First-principles data

| compound | symmetry | system | method | result |
|---|---|---|---|---|
| TlCl₃ (thallium(III) chloride) | C2/m | - | HSE06+BSE | E_B of the lowest-lying direct exciton 1.013 eV; photon energy of the first optically allowed exciton resonance 2.609 eV |
| F₆SnSr | R-3m | - | HSE06+BSE | E_B of the lowest-lying direct exciton 1.926 eV; onset energy of strong light absorption (abs. coeff. 10/μm) 5.762 eV; R at 589 nm 4.825 %; refractive index n (λ = 589 nm) 1.563 |
| HfP2O6Cl2 | P-3m1 | - | G0W0+BSE | E_B of the lowest-lying direct exciton 1.136 eV; n_BSE(589 nm) 1.701 |
| K7LiO4 | P-43m | - | HSE06+BSE | E_B of the lowest-lying direct exciton 0.707 eV |
| AsMgPSi(010) surface | Cc | slab thickness = 4.1 Å | HSE06+BSE | E_B of the lowest-lying direct exciton 0.849 eV |
| Sr2Zr3O8 | C2/m | - | HSE06+BSE | E_B of the lowest-lying direct exciton 0.915 eV; photon energy of the first optically allowed exciton resonance 4.879 eV; n_BSE(589 nm) 2.026 |
| CaHF | F-43m | - | HSE06+BSE | E_B of the lowest-lying direct exciton 1.885 eV; photon energy of the first optically allowed exciton resonance 4.708 eV; onset energy of strong light absorption (abs. coeff. 10/μm) 4.493 eV; R at 589 nm 7.919 %; refractive index n (λ = 589 nm) 1.783 |
| YHBrI | R3m | sheet, 1 layer | HSE06+BSE | E_B of the lowest-lying direct exciton 1.083 eV; photon energy of the first optically allowed exciton resonance 3.353 eV |